Simulation summary

## hexagonal La2O3 (No. 164), pair made of a Ge dopant on a La site and a La vacancy defect (Ge(La)–Vac(La)), charge -1, spin 1/2, about C1 symmetry, nucleus: Ge with 4 O at 1.76 to 1.79 Å, part of the defect, 3.37 Å from the atom with the most spin
hybrid DFT (HSE06) results
remark: this charge is never the stable one; the isotropic part lacks core polarization
smallest-magnitude principal value of the ⁷³Ge hyperfine tensor: 2.05 MHz
germanium-73 hyperfine tensor eigenvalue with the middle absolute value: 2.31 MHz
principal component of A(⁷³Ge) with the largest absolute value: 2.34 MHz

## Ge(100)-(2×1):Br with one Br per dimer atom, etch step (*Ge)2GeBr2 + HBr(g) → (*Ge)GeBr3 + *GeH (HBr breaking the Ge-Ge back bond; once the site has reacted with 1 HBr), 1.28 nm² surface cell
HSE06-D3(BJ)//r2SCAN+rVV10 results
remark: includes the strain of a crowded layer; its k-points omit Γ, so the gap may be too wide
computed gap between the highest occupied and lowest unoccupied levels of the thin slab before reaction, including surface states: 1.62 eV
highest occupied level of the slab relative to the vacuum level before reaction: -6.30 eV
LUMO level of the slab before the etch step (E_vac = 0): -4.67 eV
computed transition-state bandgap of the thin slab with surface states: 0.92 eV
computed HOMO–LUMO gap of the thin slab with the reaction products adsorbed, including surface states: 1.74 eV

## C (Fd-3m), Ca on C's site, charge +2, 2 unpaired electrons, no free-carrier scattering, 1e20 defects/cm³
HSE06 (partly with r2SCAN force constants) + T-matrix and Boltzmann transport results
remark: the same calculation in r2SCAN missed its lab check on dopants that give free carriers; leaves out scattering by the defect's spin or reorientation; rough, as its spin state depends on the k-points
average phonon-defect scattering rate at 4 THz due to force-constant changes only: 6.2 ns⁻¹
average phonon-defect scattering rate at 6 THz due to force-constant changes only: 260 ns⁻¹
average phonon-defect scattering rate at 8 THz due to force-constant changes only: 470 ns⁻¹
average phonon-defect scattering rate at 12 THz due to force-constant changes only: 83 ns⁻¹
average phonon-defect scattering rate at 16 THz due to force-constant changes only: 170 ns⁻¹
average phonon-defect scattering rate at 24 THz due to force-constant changes only: 140 ns⁻¹

## perovskite BaTiO3 with 4 Y for Ba and 4 Al for Ti in 8 formula units, one quasi-random cell, stress-free, space group P1
DFT (PBEsol) results
remark: not checked against measurements
frequency of the hardest optical Γ mode in the 40-atom cell with no LO-TO correction: 795 1/cm

## the gas-phase ligand exchange Ti(CH3)2Cp2 + Si2H6 → TiH(CH3)Cp2 + CH3SiH2SiH3
r2SCAN-D4//ωB97X-D3(BJ) results
remark: not checked against measurements
ΔHr(T = 298 K): -27.0 kJ/mol

## aqueous Si(OSiH3)F2-OSiH3 + F⁻ reaction (Si–O cleavage, SiO2 cluster model), 6 additional explicit water molecules, 1 M etchant, associative mechanism
ωB97M-V/SMD//B3LYP-D4 results
remark: this method missed its lab check
ΔG‡ at 25 °C (maximum rise in G from the reactants or any prior minimum): 44.9 kJ/mol
base-10 logarithm of the per-bond Eyring rate in s⁻¹ at 25 °C and an etchant concentration of 1 mol L⁻¹: 4.9
Eyring log(k2/M⁻¹ s⁻¹) per bond at 25 °C and infinite dilution: 8.1

## the gas-phase dissociative electron attachment e⁻ + CoCp(CO)(py) → CoCp(py)⁻ + CO, py: pyridine
ωB97M-V//ωB97X-D3(BJ) results
remark: not checked against measurements; a ground state's spin is unsure; spin-contaminated
reaction threshold energy from thermochemistry at 0 K: 0.38 eV

## gaseous PdCp(OH), name: (cyclopentadienyl)(hydroxo)palladium
binary-encounter-Bethe (BEB) theory on G0W0 levels//ωB97X-D3(BJ) results
remark: not checked against measurements; a ground state's spin is unsure
total electron-impact ionization cross section at 50 eV: 19.3 Å²
total electron-impact ionization cross section at 70 eV: 20.5 Å²
total electron-impact ionization cross section at 100 eV: 20.2 Å²
total electron-impact ionization cross section at 200 eV: 16.4 Å²
total electron-impact ionization cross section at 500 eV: 9.88 Å²
total electron-impact ionization cross section at 1000 eV: 6.05 Å²

## amorphous Si3N4 with surface NH2 (4.3 nm⁻²) and NH (4.3 nm⁻²), band of the symmetric C-H stretch of CH3 bonded to N (the higher in wavenumber of 2 such; one mode per cell) at the reacting site after the step N-H* + Hf(NMe2)4 → N-Hf(NMe2)3* + HNMe2, cell area 1.2 nm²
DFT (PBEsol) results
remark: not checked against measurements; one small patch, and a learned potential made the glass; the product may have lower forms; rough, from few k-points
in-plane IR intensity per cell (x + y): 0.3 km/mol

## previously adsorbate-free (110) face of rutile-structure GeO2 loaded with 5.6 HF per square nanometer, 1.07 nm² surface cell
r2SCAN+rVV10 results
remark: from a provisional projection; sensitive to the slab's thickness
arithmetic mean of the H-O ICOHP over added H atoms bonded to 1 O: -9.01 eV
ICOBI_avg (H–O) for added H with 1 H–O bonds: 0.72

## aqueous cleavage of the Si-O bond of Si(OH)3-OPO(OH)2 (a cluster model of phosphosilicate glass) by HF2⁻ with NH4⁺, 3 more waters included explicitly, 1 mol dm⁻³ etchant with its components already associated, proceeds associatively
r2SCAN-D4/SMD//B3LYP-D4 results
remark: this method missed its lab check
ΔG‡ at 25 °C (maximum rise in G from the reactants or any prior minimum): 32.7 kJ/mol
common logarithm of the transition-state theory (TST) rate per bond per second with 1 molar pre-associated etchant at 25 °C: 7.1

## (01-12) surface of α-AlF3 at its hexacoordinate site, reaction Al* + TMEDA(g) → Al(TMEDA)* (TMEDA = tetramethylethylenediamine) at a top Al atom (originally bonded to 6 F), 1.92 nm² surface cell
HSE06-D3(BJ)//r2SCAN+rVV10 results
remark: not checked against measurements
ΔE_uptake of the ligand: -2.67 eV